Calculated properties

compound; symmetry; system; method; remark; result
4H-SiC; -; interstitial silver, 4H polytype, charge 0, spin 1/2, about Cs symmetry, nucleus: C with 4 Si at 1.79 to 1.91 Å, 1.79 Å from the atom with the most spin; r2SCAN on HSE06 geometries; "this charge is never the stable one; in a test radical the isotropic part was over 25% off the all-electron value"; "isotropic ¹³C hyperfine coupling a 37.8 MHz; axial ¹³C hyperfine coupling b (A∥ = a + 2b) 3.69 MHz"
C; Fd3̄m, no. 227; germanium at a substitutional site complexed with a carbon interstitial, charge +1, spin 1/2, about C1 symmetry, nucleus: C with 4 C at 1.52 to 1.56 Å, 2.28 Å from the atom with the most spin; r2SCAN on HSE06 geometries; in a test radical the isotropic part was over 25% off the all-electron value; "isotropic ¹³C hyperfine coupling a 25.2 MHz; axial ¹³C hyperfine coupling b (A∥ = a + 2b) 2.44 MHz"
α-Al₂O₃; -; carbon-for-aluminum substitution complexed with a zinc-for-aluminum substitution, charge +2, spin 1, about C1 symmetry, nucleus: C with 3 O at 1.28 to 1.30 Å, part of the defect, 2.81 Å from the atom with the most spin; PBEsol on HSE06 geometries; -; "isotropic ¹³C hyperfine coupling a -0.21 MHz; axial ¹³C hyperfine coupling b (A∥ = a + 2b) 0.35 MHz; net spin on the atom (in its Voronoi cell) 0.000 electrons"
zinc-blende GaAs; -; carbon-for-arsenic substitution complexed with the arsenic vacancy, charge -1, spin 1/2, about C1 symmetry, nucleus: C with 4 Ga at 1.98 to 2.07 Å, part of the defect, 4.67 Å from the atom with the most spin; DD-PBE0 on HSE06 geometries; this charge is never the stable one; "isotropic ¹³C hyperfine coupling a 0.14 MHz; axial ¹³C hyperfine coupling b (A∥ = a + 2b) 0.31 MHz; net spin on the atom (in its Voronoi cell) 0.002 electrons"
monoclinic HfO2; P21/c; C on O's site next to Mg on Hf's site, charge +1, spin 1/2, on the O site with 3 Hf at a mean 2.08 Å, about C1 symmetry, nucleus: C with 2 O at 1.41 to 1.43 Å, 1 Mg at 2.16 Å and 2 Hf at 2.40 to 2.66 Å, part of the defect and with the most spin; r2SCAN on HSE06 geometries; in a test radical the isotropic part was over 25% off the all-electron value; "isotropic ¹³C hyperfine coupling a 137 MHz; axial ¹³C hyperfine coupling b (A∥ = a + 2b) 70.7 MHz"
wurtzite AlN; -; carbon-for-nitrogen substitution complexed with an oxygen-for-nitrogen substitution, charge -1, spin 1/2, about Cs symmetry, nucleus: C with 4 Al at 1.89 to 1.90 Å, part of the defect, 3.57 Å from the atom with the most spin; HSE; "this charge is never the stable one; rough, as it's sensitive to the k-mesh"; "isotropic ¹³C hyperfine coupling a 5.61 MHz; axial ¹³C hyperfine coupling b (A∥ = a + 2b) 0.55 MHz"